tungsten(V) oxytribromide in C2/m by r2SCAN+rVV10 → ρ 5.86 g/cm3, energy relative to the most stable decomposition products -15 meV atom⁻¹, cohesive energy E_c 4.22 eV/atom [expt.: WOBr3 (phase not stated): density = 5.87 g/cm³]
LaMgAsI2 in P3m1 by r2SCAN+rVV10 → average volume per atom 33 A^3/atom
FSTi in Pmmn by rev-vdW-DF2 → total magnetic moment per atom 0.0 μB per atom
sodium iron aluminum silicide NaFe2Al6Si3 in P6/mmm by phonons alone in r2SCAN, at 300 K → electron mean free path λ (300 K) 13.9 nm
O8Pb2Si2Th in C2/m by r2SCAN+rVV10 → average volume per atom 14 A^3/atom
ScBr3Cl2 in C2/m by r2SCAN+rVV10 → total magnetic moment per atom 0.0 μB per atom
Cs2Te2 in Cmmm by HSE → computed bandgap 1.1 eV
gadolinium cobalt boride GdCo2B6 in Immm by r²SCAN → computed bandgap 0.0 eV